MACE-MPA-0 (machine-learned potential) gives sudburyite (palladium antimonide) [P6₃/mmc] (+4.5% isotropic strain within the (101̄0) plane) a lowest ω_opt(Γ) (< 0 if imaginary) of 63.17 cm-1.
DFT (PBE) gives Zn₂Sr [Fd3̄m] an average DOS within approximately ±0.2 eV of the Fermi level of 0.722 states/eV per atom.
LDA (VWN) gives Fe₂Th [Fd3̄m] (under 6 GPa) an average DOS within approximately ±0.2 eV of the Fermi level of 1.399 states/eV per atom, a spin polarisation in the vicinity of the Fermi level of -54.09 % and a max. atomic spin moment ms of 1.663 μB.
TPSS predicts that Mo₃Ti₃C₄Si₂ [P3m1] (+1.6% isotropic strain within the (0001) plane) has a theoretical Eg of 0.00 eV.